Simulation summary

| Crystal | Symmetry | System | Method | Remark | Electronic DOS in a window of about ±0.4 eV centered on the Fermi energy [states/eV per atom] |
|---|---|---|---|---|---|
| ZrHf2C3 | C2/m | - | LDA | - | 0.154 |
| CdSiCTe | P3m1 | aluminum-on-silicon substitution (AlSi), 1 of 9 replaced | PBE+D3(BJ) | - | 0.235 |
| TaWMo | I4mm | zirconium-on-tantalum substitution (ZrTa), 1 of 9 replaced | PBEsol | - | 0.485 |
| La6In2CO | P4/mmm | barium-on-lanthanum substitution (BaLa) (next to 2 C), dopant: Ba, 3.33% | PBE | - | 0.684 |
| cubic zirconium mononitride | - | - | rev-vdW-DF2 | - | 0.333 |
| Sc9B3In2Sn | P-3m1 | - | LDA | doubtful | 0.668 |
| In2Ga2P3Bi | Cm | - | revPBE | - | 0.092 |
| Ti2Ag | I4/mmm | neutral antisite titanium on the silver sublattice (TiAg), biaxially strained by +2% in the (001) plane, cell of 27 atoms | r2SCAN | - | 0.767 |
| NbWS3Se | P3m1 | neutral W vacancy, 24-atom cell | r2SCAN | - | 0.607 |
| MgCu3S2Se2 | P3m1 | Ga substituting for Mg, 1 in 4 | r²SCAN+SOC | - | 0.568 |
| rock salt cadmium(II) selenide | - | - | PBE | doubtful | 0.170 |
| TaNbVN3 | P3m1 | neutral antisite niobium on the vanadium sublattice (Nb(V)), calculated in a cell of 24 atoms | PBE | - | 0.139 |